DFT-HSE06 run on cubic BeIn2S4 (Fd-3m) finished: computed least direct gap = 2.28 eV
DFT-HSE06 run on monoclinic LaMg5Sb9Se9S11 (Cm) finished: computed least direct gap = 2.23 eV, computed band gap with spin-orbit coupling = 1.94 eV
r²SCANh run on triclinic ZnMo3Te2Se2 (P-1) finished: computed least direct gap = 1.51 eV, density = 7.17 g/cm³
DFT-HSE06 run on cubic Cs4B6Sb11 (F23) finished: computed least direct gap = 1.12 eV, density = 4.17 g/cm³, energy above competing phases = 1 meV/atom
DFT-HSE06 run on Sb2TeSe2 (R3m) finished: computed least direct gap = 0.64 eV
DFT-r2SCAN run on orthorhombic CaScO(BO3) (Pnma) finished: computed least direct gap = 4.83 eV
DFT-HSE06 run on rhombohedral NaLuMg6S8 (R-3m) finished: computed least direct gap = 3.97 eV, density = 2.76 g/cm³, energy above competing phases = 29 meV/atom
DFT-HSE06 run on Pb3CrO6 (P-1) finished: computed least direct gap = 2.66 eV, density = 7.26 g/cm³, energy above competing phases = 9 meV/atom
r²SCANh run on monoclinic In2AlN3 (Cc) finished: computed least direct gap = 1.72 eV, computed band gap with spin-orbit coupling = 1.72 eV, density = 6.12 g/cm³, energy above competing phases = 44 meV/atom
DFT-r2SCAN run on monoclinic KZnAlS3 (Cc) finished: computed least direct gap = 3.59 eV
r²SCANh run on tetragonal CsRbLuGaO4 (I-4) finished: computed least direct gap = 4.64 eV, density = 5.65 g/cm³, energy above competing phases = 55 meV/atom
DFT-HSE06 run on rhombohedral KPrS2 (R-3m) (remark: 4f levels left out) finished: computed least direct gap = 3.61 eV